Computed values

At the r2SCAN+U level, monoclinic MnO4Pt [P21/c, monoclinic] shows a nearest neighbours (Mn–O) of 1.88 Å and a nearest neighbours (Pt–O) of 1.97 Å.
At the r2SCAN+rVV10 level, RbPdSe [C2/m] shows a nearest neighbours (Pd–Se) of 2.44 Å and a nearest neighbours (Rb–Pd) of 3.31 Å.
According to r2SCAN, Y5Ag2Te [I4/mcm] has a nearest neighbours (Y–Ag) of 3.01 Å and a nearest neighbours (Y–Te) of 3.22 Å.
At the r2SCAN+rVV10 level, C7H7NO3 [P-1] shows a nearest neighbours (H–O) of 0.97 Å, a nearest neighbours (C–H) of 1.08 Å, a nearest neighbours (O–N) of 1.23 Å and a nearest neighbours (C–C) of 1.38 Å.
At the r2SCAN+rVV10 level, Rb2TlAlCl6 [P21/c] shows a nearest neighbours (Al–Cl) of 2.33 Å, a nearest neighbours (Tl–Cl) of 3.05 Å and a nearest neighbours (Rb–Cl) of 3.25 Å.
At the r2SCAN level, tetragonal CuPt6W [P4/mmm, tetragonal] shows a nearest neighbours (Pt–Pt) of 2.73 Å, a nearest neighbours (W–Pt) of 2.73 Å and a nearest neighbours (Pt–Cu) of 2.77 Å.
At the r2SCAN level, hexagonal CInNbTi [P-6m2, hexagonal] shows a nearest neighbours (Ti–C) of 2.11 Å, a nearest neighbours (Nb–C) of 2.21 Å, a nearest neighbours (Ti–In) of 3.01 Å and a nearest neighbours (Nb–In) of 3.04 Å.
At the r2SCAN level, Sr8Ca3 [C2/m] shows a nearest neighbours (Ca–Ca) of 4.15 Å, a nearest neighbours (Sr–Sr) of 4.15 Å and a nearest neighbours (Sr–Ca) of 4.16 Å.
At the r2SCAN level, tetragonal Al2Ga2Sr [P4/nmm, tetragonal] shows a nearest neighbours (Ga–Al) of 2.56 Å and a nearest neighbours (Sr–Al) of 3.37 Å.
At the r2SCAN+rVV10 level, monoclinic K3Pu2S6Zr [C2/m, monoclinic] shows a nearest neighbours (Zr–S) of 2.63 Å, a nearest neighbours (Pu–S) of 2.80 Å and a nearest neighbours (K–S) of 3.11 Å.
According to r2SCAN, orthorhombic Cu3Sr2Zn [Fmmm, orthorhombic] has a nearest neighbours (Cu–Cu) of 2.44 Å, a nearest neighbours (Cu–Zn) of 2.49 Å, a nearest neighbours (Sr–Cu) of 3.25 Å and a nearest neighbours (Sr–Zn) of 3.29 Å.
According to r2SCAN+U+rVV10, monoclinic ordered NiI1.5Cl0.5 [C2/m, monoclinic] has a nearest neighbours (Ni–Cl) of 2.44 Å and a nearest neighbours (Ni–I) of 2.70 Å.
According to r2SCAN+rVV10, monoclinic C10H14Cl6Ga2S2 [C2/c, monoclinic] has a nearest neighbours (C–H) of 1.08 Å, a nearest neighbours (C–C) of 1.39 Å, a nearest neighbours (C–S) of 1.80 Å and a nearest neighbours (Ga–Cl) of 2.16 Å.
According to r2SCAN, triclinic Ca4GeN4 [P-1, triclinic] has a nearest neighbours (Ge–N) of 1.89 Å and a nearest neighbours (Ca–N) of 2.34 Å.
At the r2SCAN+U level, Rb2UBrCl6 [P1] shows a nearest neighbours (U–Cl) of 2.51 Å and a nearest neighbours (Rb–Br) of 3.26 Å.
According to r2SCAN+rVV10, hexagonal InMoS2 [P63/mmc, hexagonal] has a nearest neighbours (Mo–S) of 2.42 Å and a nearest neighbours (In–In) of 3.18 Å.